Formula	Space group	Functional	Plasma frequency [eV]	Rms Fermi velocity [×10⁵ m/s]	Resistivity times mean free path [×10⁻¹⁶ Ω m²]	Lowest plasma frequency [eV]	Highest plasma frequency [eV]	Resistivity times mean free path along best axis [×10⁻¹⁶ Ω m²]
TaWC	P3m1, no. 156	r²SCAN	5.84	7.28	11.0	5.62	6.27	9.91
Sr4RhAg2	C2/m, no. 12	r²SCAN	2.92	4.47	28.3	2.67	3.09	25.5
La6Bi5Se	C2/m, no. 12	r²SCAN+rVV10	2.50	5.86	46.9	2.43	2.62	42.1
In2Sn5	R-3m, no. 166	r²SCAN	9.02	12.7	8.05	8.53	9.25	7.73
AuSb2S2	P21/m, no. 11	r²SCAN+rVV10	2.52	6.04	51.2	0.69	3.84	24.1
ZnCr3(SO4)6	R3, no. 146	r²SCAN+U	0.21	0.38	489	0.19	0.24	436
SrPd3Si2	Imma, no. 74	r²SCAN	3.47	4.08	18.3	3.10	4.08	14.2
Sr2Rh5Sn4	Fmmm, no. 69	r²SCAN	3.36	4.57	22.2	1.97	4.94	11.0